Ta3V3Pt2 in Pmm2
functional: r2SCAN meta-GGA
electron occupation of the 5d subshell per tantalum atom: 4.1
mean energy of the filled tantalum 5d states measured from the Fermi level: -2.65 eV
electron occupation of the 3d subshell per vanadium atom: 3.9
mean energy of the filled vanadium 3d states measured from the Fermi level: -1.62 eV
electron occupation of the 5d subshell per platinum atom: 8.7
mean energy of the filled platinum 5d states measured from the Fermi level: -4.62 eV

Cs2CrCl4 in I4/mmm
functional: r²SCAN+U+rVV10
plasma frequency ωp: 1.30 eV
RMS Fermi velocity: 4.49 ×10⁵ m/s
ρλ: 135 ×10⁻¹⁶ Ω m²
minimum plasma frequency: 0.10 eV
ωp,max: 1.59 eV
figure of merit ρλ along the optimal transport axis: 90.4 ×10⁻¹⁶ Ω m²

La2MnC2 in C2/m
functional: r2SCAN meta-GGA
average atomic basin volume of lanthanum from Bader analysis: 22.1 Å^3
average atomic basin volume of manganese from Bader analysis: 14.9 Å^3
average atomic basin volume of carbon from Bader analysis: 16.0 Å^3

AgAl4 in I4/m
functional: r2SCAN meta-GGA
ε2^inter(3 eV): 12
ε2^inter(5 eV): 2.1

Sc5Zn2Te in I4/mcm
functional: r2SCAN meta-GGA
electronic density of states N(EF) with SO coupling: 0.59 per eV per atom

C5H7CdCl2NO2 in P2_12_12_1
functional: r²SCAN+rVV10
me*: 20.00 m0

Ca3Ni2In5 in P4/mbm
functional: r2SCAN meta-GGA
unscreened Drude plasma energy: 3.75 eV
smallest eigenvalue of the unscreened plasma frequency tensor: 3.24 eV
energy of the lowest plasmon mode: 12.02 eV
localised surface plasmon Q factor (−ε1/ε2) for 633 nm light: 0.34
solar absorptance αs (opaque): 37 %
visible transmittance T_vis at a film thickness of 10 nm: 26 %

BaCa2RhO5 in Immm
functional: HSE06 hybrid DFT
calculated bandgap: 1.50 eV

Cu2MgSi4O12 in P-1
functional: r²SCAN shifted to the HSE06 gap
static refractive index n(0): 1.95
high-frequency dielectric constant: 3.79
real refractive index (589 nm): 2.09
static electronic birefringence: 0.452
optical birefringence at 589 nm: 0.616
Abbe value: 6.2

BiS2 in P2_1
functional: r²SCAN+rVV10 shifted to the HSE06 gap
calculated optical absorption onset relative to Eg: 0.08 eV
optical absorption edge at 10 μm⁻¹ (direct transitions only): 2.05 eV
absorption coefficient at 589 nm from direct transitions: 13 per μm
ideal PCE at 0.5 μm absorber thickness (direct transitions only): 28.7 %

Li2SO4 in Cmcm
functional: r²SCAN shifted to the HSE06 gap
static refractive index n(0): 1.60
high-frequency dielectric constant: 2.56
real refractive index (589 nm): 1.61
static electronic birefringence: 0.013
optical birefringence at 589 nm: 0.014
Abbe value: 89
observed: Li2SO4 (P21/c): size of the birefringence = 0.01 (at 589 nm); Li2SO4 (monoclinic): refractive index = 1.465 (at 589 nm, anisotropic crystal)

La3Ni2Zn2 in C2/m
functional: r2SCAN meta-GGA
bulk modulus K: 53 GPa